Simulation summary

| compound | space group | system | functional | remark | result |
|---|---|---|---|---|---|
| Zn2Fe2OTe3 | P-4m2 | - | r²SCAN | - | density ρ 5.81 g/cm3; signed distance to the hull of all other phases (positive above) 330 meV per atom; energy of cohesion 3.09 eV per atom |
| ScTl2KF6 | Fm-3m, #225 | (110)-oriented surface | r²SCAN | perhaps lowered by a distortion | surface energy 0.24 J/m2 |
| Ca3Ag2Zn2P4 | P-3m1 | - | r²SCAN | - | total magnetic moment per atom 0.00 μ_B/atom |
| dirubidium telluride | P63/mmc, #194 | - | AFQMC on cohesion (against r2SCAN) | - | AFQMC correction to E_coh 0.02 eV per atom |
| NiLaGe3 | Cmmm, #65 | - | r²SCAN | - | formation enthalpy -0.63 eV per atom |
| Rh7Ni2 | P-31m, #162 | - | r²SCAN | - | formation enthalpy 0.04 eV per atom |
| rock salt hafnium(III) nitride | - | - | r²SCAN | - | tensile strain at maximum stress 12 %; theoretical tensile strength σ_max in the cubic [001] direction 30.3 GPa |
| cobalt phosphosulphide | P213, #198 | - | r2SCAN+rVV10 | - | weight loss as sulfur in the first decomposition step 26.3 % |
| Sc4AsS3 | I4/mmm | - | r2SCAN+rVV10 | - | formation enthalpy -2.03 eV per atom |
| Cd2Ge2As3P | C2, #5 | - | r2SCAN+rVV10 | - | bulk modulus B 67 GPa |
| Al(SeH)Se | Pca21 | - | diffusion Monte Carlo on cohesion (with LDA's fixed nodes) | - | atomisation energy per atom calculated with diffusion QMC 3.41 eV per atom |
| Zr2PbCaO6 | Pmc21, #26 | - | r2SCANh | - | electronic dielectric constant 4.71; lowest zone-centre optical mode frequency 58 1/cm; maximum phonon frequency ω_max at Γ (with NAC) 789 1/cm |